Simulation summary

LaSeSn [P4/nmm, no. 129]; BEEF-vdW (remark: doubtful: it includes the strain energy of another functional's geometry); energy of formation: -1.35 eV per atom
LuScO3 [P63/mmc]; DFT (r2SCAN); energy of formation: -3.84 eV per atom
Rb2NiSb2 [Cmcm]; DFT (PBEsol); energy of formation: -0.31 eV per atom
Ta2NbMo2S10 [Cm], sheet, 1 layer; rVV10; energy of formation: -0.99 eV per atom
Hf2Ir3Y2 [R-3m, no. 166]; MACE-MPA-0 (machine-learned potential); energy of formation: -0.84 eV per atom
LiMn3Pt4Sn4 [P-43m, no. 215]; DFT (PBEsol); energy of formation: -0.33 eV per atom
K2LiNaO4Pb [Cm, no. 8]; DFT (r2SCAN); energy of formation: -1.48 eV per atom
Si2Ta2W [P4/mbm, no. 127]; r²SCAN+SOC (remark: doubtful: it includes the strain energy of another functional's geometry); energy of formation: -0.45 eV per atom
Al5Ni2RuTi2 [P4/mmm, no. 123]; DFT (PBEsol); energy of formation: -0.56 eV per atom
Ta5MoSi8 [Amm2]; DFT (PBEsol); energy of formation: -0.45 eV per atom
Mo3V [Immm, no. 71]; r²SCAN+SOC; energy of formation: -0.11 eV per atom
Co5CuGa4 [P4/mmm, no. 123]; MACE-MPA-0 (machine-learned potential); energy of formation: -0.19 eV per atom
In3Li2NaNb3Rh3 [Imm2, no. 44]; DFT (PBEsol); energy of formation: -0.25 eV per atom
CaClO [C2/m, no. 12], 2D sheet, 1L; r²SCAN+D3(BJ); energy of formation: -2.46 eV per atom
TaSn2SSe5 [Cm]; rVV10; energy of formation: -0.48 eV per atom
MgYRh [P-62m]; r²SCAN+SOC (remark: doubtful: it includes the strain energy of another functional's geometry); energy of formation: -0.66 eV per atom
WMoS2Te2 [P-3m1]; vdW-DF3-opt2; energy of formation: -0.54 eV per atom
CCuNb2 MAX phase; DFT (PBEsol); energy of formation: -0.25 eV per atom
AgAlCd2S4 [Ama2, no. 40]; DFT (r2SCAN); energy of formation: -0.79 eV per atom
Co2Ni9Pt [P-3m1, no. 164]; MACE-MPA-0 (machine-learned potential); energy of formation: -0.01 eV per atom
NbO4Ru [I4_1md, no. 109]; DFT (r2SCAN); energy of formation: -2.12 eV per atom
Al6Cu [I4/mmm, no. 139]; SevenNet-l3i5 (machine-learned potential); energy of formation: -0.05 eV per atom
Ir2P2Y [P4/nmm, no. 129]; DFT (PBEsol); energy of formation: -1.06 eV per atom
Bi6LaY5 [C2/m, no. 12]; SOGGA (remark: doubtful: it includes the strain energy of another functional's geometry); energy of formation: -0.94 eV per atom